perturbation theory (r2SCAN) predicts that hafnium germanate (HfGeO4) [I41/a, #88] has an electronic dielectric constant supplied to AMSET of 4.3.